Simulation summary

When monoclinic Ba₂GeS₈SnSr₂ (Pm, #6) is calculated with DFT (PBEsol), the ΔH_f is -1.47 eV/atom.
We ran hybrid DFT (HSE06) on orthorhombic MoNb₆Pd (Cmmm, #65) (remark: doubtful: it includes the strain energy of another functional's geometry) and found that its ΔH_f is -0.16 eV/atom.
We ran revTPSS on tetragonal As₈Ge₅Zr (I4̄, #82) (remark: doubtful: it includes the strain energy of another functional's geometry) and found that its ΔH_f is 0.02 eV/atom.
When monoclinic C₃La₂Ta₂ (C2/m, #12) is calculated with DFT (PBEsol), the ΔH_f is -0.32 eV/atom.
We ran OFR2 on cubic spinel MgMn₂O₄ (remark: doubtful: it includes the strain energy of another functional's geometry) and found that its ΔH_f is -2.05 eV/atom.
When monoclinic F₈Ga₂Hf (C2/m, #12) is calculated with PET-MAD-S 1.6 (machine-learned potential), the ΔH_f is -3.20 eV/atom.
When hexagonal Hf₃NbSe₈ (P6̄m2, #187) is calculated with DFT (r2SCAN) (remark: doubtful: it includes the strain energy of another functional's geometry), the ΔH_f is -1.25 eV/atom.
We ran SOGGA11 on tetragonal Cu₂GeMnS₄ (I4̄2m, #121) and found that its ΔH_f is -0.30 eV/atom.
We ran DFT (PBEsol) on rhombohedral CGa₂O (R3̄m, #166) and found that its ΔH_f is -0.41 eV/atom.
When trigonal Au₃CoTa₄ (P3̄m1, #164) is calculated with DFT (PBEsol), the ΔH_f is 0.45 eV/atom.
When C6H12N3OP (R3m) is calculated with DFT (PBEsol) (remark: doubtful: it includes the strain energy of another functional's geometry), the ΔH_f is -0.23 eV/atom.
We ran r2SCAN-L on tetragonal Hf₂MnRh (P4/mmm, #123) and found that its ΔH_f is -0.60 eV/atom.
When WFe6Ir (P4/mmm) is calculated with DFT (PBEsol), the ΔH_f is 0.03 eV/atom.
We ran DFT (PBEsol) on cubic Re₃Si (Pm3̄n, #223) and found that its ΔH_f is 0.22 eV/atom. In experiments on Re3Si (phase not stated), the formation enthalpy is -51.7 kJ/mol (298 K).
When tetragonal Cu₃NbV₂ (P4/mmm, #123) is calculated with DFT (r2SCAN), the ΔH_f is 0.13 eV/atom.
We ran BEEF-vdW on monoclinic Al₂S₃Se₃Zr₂ (Pm, #6) and found that its ΔH_f is -1.06 eV/atom.